Computed values

HfO2 (hafnium(IV) oxide) (space group Pca21), Ta–La complex (Ta_Hf–La_Hf), charge -1, spin 1/2, about C1 symmetry, nucleus: Ta with 7 O at 1.94 to 2.26 Å, part of the defect and with the most spin
functional: HSE06
remark: transition-metal guests' couplings missed their lab check; much of the isotropic part may be the PAW potential's error; the PAW potential made test molecules' isotropic parts too large; the electron may be partly the host's own; the orbital term is left out, and may be large; the isotropic part lacks core polarization; in a test radical the isotropic part was over 25% off the all-electron value
principal ¹⁸¹Ta HFCC (lowest in magnitude): -285 MHz
tantalum-181 hyperfine A-tensor principal value of intermediate magnitude: -462 MHz
¹⁸¹Ta A-tensor principal component with the largest absolute value: -557 MHz